Computed values

[r2SCAN] Ti2Nb6Sn (C2/m): formation energy = -0.08 eV/atom
[r²SCAN+rVV10 shifted to the HSE06 gap] RbSrCdBr5 (C2/c): refractive index at long wavelengths = 1.71, electronic permittivity = 2.93, refractive index at 589 nm = 1.75, birefringence at long wavelengths = 0.028, birefringence at 589 nm = 0.031, Abbe number = 30
[r2SCAN] Sc5In2Te2 (Cmce): sizes of spin moments (with spin-orbit coupling, Sc) = 0.37 μB, net spin moment (with spin-orbit coupling) = 3.00 μB per formula unit
[r²SCAN+rVV10 shifted to the HSE06 gap] Hg3In4Cl4 (Amm2): refractive index at long wavelengths = 3.15, electronic permittivity = 9.91, refractive index at 589 nm = 3.91, birefringence at long wavelengths = 0.812, birefringence at 589 nm = 1.492, onset of direct absorption at 1 per μm = 1.26 eV
[r²SCAN+U+rVV10] MnIF (P21/c): sizes of spin moments (with spin-orbit coupling, Mn) = 4.22 μB
[HSE06] K2UOS3 (Immm): calculated band gap = 1.68 eV
[r2SCAN] Pr2SiO4(CO3) (P-1): volume = 12.5 Å³/atom
[r2SCAN] TiVMoCo (F-43m): colour CIELAB (L*) = 85, colour CIELAB (a*) = 2, colour CIELAB (b*) = 0.00, colour CIELAB (C*) = 2